Calculated properties

## Mn5Fe2Ni7 [P4/mmm], +3.6% biaxial strain in the (001) plane
SevenNet-l3i5 (machine-learned potential) results
strain-induced change in total energy: 13.78 meV atom⁻¹
⟨σ∥⟩ (tension positive): 5.251 GPa

## BiHgBaNa [F-43m], under biaxial strain of +0.5% in the (111) plane
PET-OMAD-S (machine-learned potential) results
strain-induced change in total energy: 0.247 meV atom⁻¹
⟨σ∥⟩ (tension positive): 0.227 GPa

## PtAgKF6 [P312], under biaxial strain of -2% in the (0001) plane
OFR2 results
strain-induced change in total energy: 2.721 meV atom⁻¹
⟨σ∥⟩ (tension positive): -1.077 GPa

## Ni14CoMn [Amm2], -3.6% axial strain in the [010] direction
MEAM (force field) results
strain-induced change in total energy: 12.96 meV atom⁻¹
uniaxial stress (tension positive): -11.19 GPa

## Au4CoRu4 [I4/mmm], under biaxial strain of -1.2% in the (100) plane
HSE results
remark: doubtful
strain-induced change in total energy: 4.026 meV atom⁻¹
⟨σ∥⟩ (tension positive): -3.455 GPa

## ordered Ge0.375Sn0.375Si0.25 [Cm], under biaxial strain of +1.5% in the (001) plane
GFN1-xTB (tight binding) results
strain-induced change in total energy: 3.001 meV atom⁻¹
⟨σ∥⟩ (tension positive): 1.196 GPa

## SrCaMg4O6 [C2/m], +1.5% biaxial strain in the (001) plane, other dimensions held
r²SCAN results
strain-induced change in total energy: 4.923 meV atom⁻¹
⟨σ∥⟩ (tension positive): 4.657 GPa

## α-Mg, under biaxial strain of +1% in the (0001) plane
PET-OMat-S (machine-learned potential) results
strain-induced change in total energy: 0.922 meV atom⁻¹
⟨σ∥⟩ (tension positive): 0.637 GPa